the reaction CH2NH* → CH2* + NH* on Al/Co-terminated CoAl(110) was studied in harmonic transition-state theory on optB88-vdW//rev-vdW-DF2 (remark: the same calculation in rev-vdW-DF2 missed its lab check on barriers), where its log10 of the forward rate constant in s⁻¹ (200 °C) equals 2.7, its log10 of the forward rate constant in s⁻¹ (300 °C) equals 4.6, its log10 of the forward rate constant in s⁻¹ (400 °C) equals 5.9, its log10 of the backward rate constant in s⁻¹ (300 °C, per site at unit coverages) equals 1.8 and its log10 of the reaction probability per collision from the gas (300 °C) equals 0.0.

the reaction Al(CH3)* → Al* + CH3* on Al-terminated Al3Ti(110) was studied in harmonic transition-state theory on RPBE//rev-vdW-DF2, where its log10 of the forward rate constant in s⁻¹ (200 °C) equals -0.8, its log10 of the forward rate constant in s⁻¹ (300 °C) equals 1.5, its log10 of the forward rate constant in s⁻¹ (400 °C) equals 3.0 and its log10 of the backward rate constant in s⁻¹ (300 °C, per site at unit coverages) equals 6.2.